Formula  Case  Method  Result
the reaction H2* → 2 H* on Ru(0001) precovered with 1.3 cymene per nm²  1.59 nm² cell, cymene: p-cymene  rev-vdW-DF2  d(H–H) at the saddle point for the bond being cleaved 1.11 angstrom; modulus of the imaginary harmonic frequency of the transition structure on a rigid slab 644 cm⁻¹; net Bader charge of the adsorbate at the transition state -0.14 e
H-H bond scission in adsorbed H2 to give 2 H* on Mo(110) precovered by 6.2 Br nm⁻²  1.12 nm² cell  rev-vdW-DF2  d(H–H) at the saddle point for the bond being cleaved 1.12 angstrom; modulus of the imaginary harmonic frequency of the transition structure on a rigid slab 817 cm⁻¹; net Bader charge of the adsorbate at the transition state -0.35 e; zero-point energy correction to the forward activation energy -0.08 eV